- Bi2Ca2Te5 (P-3m1): rVV10 crystallographic density D_x 5.768 g/cm³, nearest-neighbor distance averaged over all atoms 3.130 Å, a 4.761 Å, unit-cell parameter c 16.66 Å, mean distance between the calcium site and the 3 closest atoms 3.003 Å
- VMoSe3S (P3m1), at 2 GPa: HSE06 net magnetization 0.2 μB/atom